Simulation summary

revPBE predicts that Zn3In2S6 (space group P3m1) has a formation energy of -0.59 eV/atom.